Calculated properties

Formula  Case  Theory  Remark  ¹⁷O quadrupole coupling constant (C_Q) [MHz]
low-density amorphous InGaZnO₄ (5.24 g/cm³)  O atom (bonded to 2 In, 1 Ga and 1 Zn; 3.17 Å from the defect) (the higher in coupling of 2 such) at an O vacancy (charge +2; the missing O was bonded to 2 Ga and 1 Zn; nearest metals Zn at 2.3 Å, Ga at 2.5 Å, Ga at 2.7 Å, In at 3.3 Å and Ga at 3.8 Å)  HSE06 on r²SCAN geometries  such values missed their lab check; a learned potential made the glass; includes a lasting rearrangement of the glass  2.21